Hg3Zn2S5 (R3m) by DFT-LDA (remark: doubtful: it includes the strain energy of another functional's geometry) -> formation energy -0.46 eV/atom
AuFe4Mo (F-43m), -1% biaxial strain in the (001) plane by PBEsol+DMFT -> largest lasting moment of a d shell in the paramagnet 1.118 μB, largest instantaneous moment of a d shell 2.053 μB, mass enhancement of the quasiparticles 2.639
chromium ditelluride (Pnnm), +1% biaxial strain in the (001) plane by HSE (remark: not the ground state) -> largest spin moment on one atom 3.087 μB
Cu3Ni2Pt (Amm2) by EAM (force field) (remark: without LO-TO splitting) -> highest zone-center phonon 284 cm-1
PbBaCl (R-3m) by r2SCAN+D3(BJ) -> volume 34.8 Å³/atom
In2Al3As4P (I-4m2) by PET-MAD-S 1.6 (machine-learned potential) -> elastic constant C44 45.77 GPa, Poisson's ratio (Hill average) 0.272, Vickers hardness (empirical estimate) 5.294 GPa, longitudinal speed of sound in a polycrystal 5.069 km/s, transverse speed of sound in a polycrystal 2.838 km/s, elastic Debye temperature 324.0 K
strontium carbonate (R32) by HSE -> calculated smallest direct gap 6.549 eV
Nb2MgC (R3m) by r²SCAN -> elastic constant C13 61.21 GPa, elastic constant C33 209.1 GPa, elastic constant C44 70.61 GPa, Poisson's ratio (Hill average) 0.266, longitudinal speed of sound in a polycrystal 6.287 km/s, transverse speed of sound in a polycrystal 3.552 km/s
BiPbAsSe5 (P-1) by r2SCAN+rVV10 -> hole mass (harmonic mean over directions) 0.737 m_e
ordered SnSe0.25S0.75 (P-1) by PET-MAD-S 1.6 (machine-learned potential) (remark: doubtful: it includes the strain energy of another functional's geometry) -> formation energy -0.48 eV/atom
InNiPtMg (F-43m), +2% uniaxial strain along [111] by r²SCAN -> lattice constant a 6.320 Å, density 10.34 g/cm³, mean distance to the nearest neighbour 2.717 Å, shortest distance from Mg to its first shell of neighbours 2.713 Å, longest distance from Mg to its first shell of neighbours 2.808 Å, mean transverse strain -0.566 %
PtSc6Se2 (P-62m) by r2SCAN+SOC -> volume 20.2 Å³/atom
Pt3Sn2S5Se5 (P3m1), on the lattice of Ti2Pt3S5Se5 by r2SCAN+D3(BJ) -> mean distance to the nearest neighbour 2.495 Å, mean distance from the Sn site to its 6 nearest neighbours 2.593 Å
SrBaSbBr (R3m) by SevenNet-0 (machine-learned potential) -> bulk modulus 24 GPa
TaCd (Cmme) by HSE -> calculated band gap 0.00 eV
PuCsCO5 (P63/mmc) by MACE-MPA-0 (machine-learned potential) (remark: without LO-TO splitting) -> highest zone-center phonon 1465 cm-1